Computed values

At the r2SCAN meta-GGA level, YRh3Be in Pm-3m, #221 shows a shear modulus of 78 GPa and a Young modulus of 202 GPa.
At the r2SCAN+rVV10 level, LiHgI3 in P1, #1 shows a shear modulus of 5 GPa and a Young modulus of 14 GPa.
According to r2SCAN meta-GGA, Chevrel-phase CuMo3S4 in P-1, #2 has a shear modulus of 41 GPa and a Young modulus of 106 GPa.
At the r2SCAN meta-GGA level, HfCd in P4/nmm, #129 shows a shear modulus of 39 GPa and a Young modulus of 102 GPa.
At the r2SCAN meta-GGA level, calcium thorium phosphate in P21, #4 shows a shear modulus of 55 GPa and a Young modulus of 141 GPa.
According to r2SCAN+rVV10, Ge3Mo2O12 in C2/c, #15 has a shear modulus of 48 GPa and a Young modulus of 123 GPa.
According to r2SCAN meta-GGA, Ti6Ru8Sb3 in P3m1, #156 has a shear modulus of 102 GPa and a Young modulus of 262 GPa.
At the r2SCAN meta-GGA level, LaTa3N6 in P21/m, #11 shows a shear modulus of 92 GPa and a Young modulus of 240 GPa.
According to r2SCAN+rVV10, MnSn3O8 in P2/c, #13 has a shear modulus of 101 GPa and a Young modulus of 262 GPa.
According to r2SCAN meta-GGA, TaCo in Pnma, #62 has a shear modulus of 88 GPa and a Young modulus of 231 GPa.
At the r2SCAN meta-GGA level, BaPt8HgSi8 in P1 shows a shear modulus of 55 GPa and a Young modulus of 146 GPa.
According to r2SCAN meta-GGA, ThGeTe in Imm2 has a shear modulus of 46 GPa and a Young modulus of 116 GPa.
At the r2SCAN meta-GGA level, Ti8MoC6Sb2 in Cm, #8 shows a shear modulus of 100 GPa and a Young modulus of 248 GPa.
At the r2SCAN meta-GGA level, Y2MnOs3 in P63/mmc shows a shear modulus of 47 GPa and a Young modulus of 129 GPa.
At the r2SCAN+rVV10 level, CaY2ThTe6 in P-31m shows a shear modulus of 16 GPa and a Young modulus of 40 GPa.
According to r2SCAN meta-GGA, Fe4Ge2B in I4/mcm, #140 has a shear modulus of 69 GPa and a Young modulus of 171 GPa.
At the r2SCAN+U level, Ni2In2O7 in Fd-3m, #227 shows a shear modulus of 122 GPa and a Young modulus of 310 GPa.
According to r2SCAN meta-GGA, Mn2Ni4InGa in P4/mmm, #123 has a shear modulus of 69 GPa and a Young modulus of 179 GPa.
At the r2SCAN+rVV10 level, Sr2Pd in R-3m, #166 shows a shear modulus of 8 GPa and a Young modulus of 20 GPa.
According to r2SCAN meta-GGA, hafnium(IV) nitride in I-43m, #217 has a shear modulus of 113 GPa and a Young modulus of 279 GPa.
According to r2SCAN meta-GGA, TlTa6S4 in Pmc21, #26 has a shear modulus of 19 GPa and a Young modulus of 52 GPa.
According to r2SCAN+rVV10, GeAs2O7 in P-1 has a shear modulus of 40 GPa and a Young modulus of 102 GPa.
At the r2SCAN meta-GGA level, KNa3B3C21 in Cm, #8 shows a shear modulus of 83 GPa and a Young modulus of 204 GPa.
At the r2SCAN meta-GGA level, TaNi4IrCuTe2 in C2/m, #12 shows a shear modulus of 56 GPa and a Young modulus of 145 GPa.
According to r2SCAN meta-GGA, ThGeO in Cmcm, #63 has a shear modulus of 65 GPa and a Young modulus of 165 GPa.
At the r2SCAN+rVV10 level, Ta4HgSe2 in I4/mmm shows a shear modulus of 41 GPa and a Young modulus of 103 GPa.
At the r2SCAN+rVV10 level, Sn3O4F4 in Pbcn shows a shear modulus of 43 GPa and a Young modulus of 106 GPa.
At the r2SCAN meta-GGA level, Ba2CdHfO5 in Pmm2, #25 shows a shear modulus of 55 GPa and a Young modulus of 143 GPa.
According to r2SCAN+rVV10, CuInTiS3 in Cmcm, #63 has a shear modulus of 30 GPa and a Young modulus of 75 GPa.
According to r2SCAN meta-GGA, LaPt4In in F-43m has a shear modulus of 50 GPa and a Young modulus of 136 GPa.
At the r2SCAN meta-GGA level, Ti3VO6 in R-3 shows a shear modulus of 85 GPa and a Young modulus of 227 GPa.
At the r2SCAN meta-GGA level, NaAg3Th2O6 in C2/m, #12 shows a shear modulus of 18 GPa and a Young modulus of 49 GPa.